- Gd2MoO6 (C2/c, No. 15): r2SCAN phonon mean-free-path at a normalised accumulated thermal conductivity of 0.5 at room temperature (Peierls–Boltzmann equation, r²SCAN) 26.4 nm, proportion of heat-carrying phonon scattering due to four-phonon interactions in an r2SCAN BTE calculation at room temperature 4.7 %, r2SCAN isotope effect P = (κ_pure − κ_nat)/κ_nat on the lattice thermal conductivity at room temperature 0.35 %